Q: What does r2SCAN give for P trapped at a vacancy of Al in AuAl2 [Fm-3m] (P next to 4 Au and 6 Al)?
A: The minimum P-Au distance is 2.58 Å, the minimum P-Al distance is 3.06 Å and the distance from P to the nearest ideal Al lattice site (vacant) is 0.00 Å.